ordered In₀.₅Ga₀.₅Se in P6̄m2, point defect V(In)⁰ (next to 1 In and 3 Se), 48-atom supercell, referenced to the pure elements by rVV10 (remark: doubtful) => formation enthalpy 2.29 eV
Pb₄S₂SeTe in P1̄, point defect Liᵢ⁰, 32-atom supercell, referenced to the pure elements by PBEsol => formation enthalpy -0.46 eV
K3AlO3 in C2/m, neutral O vacancy (3-fold site), 28-atom cell, from the pure elements by r2SCAN => formation enthalpy 6.37 eV
PtGeTe in P213, neutral Ge vacancy, 24-atom cell, from the pure elements by r2SCAN+SOC (remark: doubtful: it includes the strain energy of another functional's geometry) => formation enthalpy 2.45 eV